Computed values

gaseous RuH(BH2O)F4 by ωB97M-V//ωB97X-V (remark: spin-contaminated; a species has a lower, rearranged form) -> ground-state multiplicity 3
gaseous GeMe(SiH3), name: methyl(silyl)germanium by ωB97M-V//ωB97X-D3(BJ) -> ground-state multiplicity 1
gaseous BiBr by ωB97M-V//PBE0-D3(BJ) (remark: spin-orbit coupling is treated only roughly) -> spin multiplicity of the ground state 3
gaseous Ru(C6H6)⁻, anion of: (benzene)ruthenium by ωB97M-V//ωB97X-D3(BJ) -> ground-state multiplicity 4
gaseous Cr(CO)3⁺, cation of: tricarbonylchromium by ωB97M-V//ωB97X-D3(BJ) -> ground-state multiplicity 6
gaseous MoClBr4⁻, anion of: tetrabromochloromolybdenum by ωB97M-V//ωB97X-D3(BJ) -> ground-state multiplicity 3
gaseous RhOBr2⁻, anion of: dibromooxorhodium by ωB97M-V//ωB97X-D3(BJ) -> ground-state multiplicity 3
gaseous Mo(SiH3)I3 by ωB97M-V//ωB97X-D3(BJ) -> ground-state multiplicity 3
gaseous HfCl2(OH)⁻, anion of: dichloro(hydroxo)hafnium by ωB97M-V//ωB97X-D3(BJ) -> ground-state multiplicity 1
gaseous Mo(NMe2)5 by ωB97M-V//PBE0-D3(BJ) -> spin multiplicity of the ground state 2
gaseous Ga(iPr), name: isopropylgallium by ωB97M-V//ωB97X-D3(BJ) -> ground-state multiplicity 1
gaseous WOS, name: oxosulfidotungsten by ωB97M-V//ωB97X-D3(BJ) (remark: a ground state's spin is unsure; spin-contaminated) -> ground-state multiplicity 1
gaseous ZrCl2⁺, cation of: zirconium dichloride by ωB97M-V//ωB97X-D3(BJ) -> ground-state multiplicity 2
gaseous InMe(CF3)⁻, anion of: methyl(trifluoromethyl)indium by ωB97M-V//ωB97X-D3(BJ) -> ground-state multiplicity 1
gaseous CoF4⁺, cation of: cobalt tetrafluoride by ωB97M-V//ωB97X-D3(BJ) (remark: a ground state's spin is unsure) -> ground-state multiplicity 7
gaseous MoCl2(NCMe), name: (acetonitrile)dichloromolybdenum by ωB97M-V//ωB97X-D3(BJ) -> ground-state multiplicity 3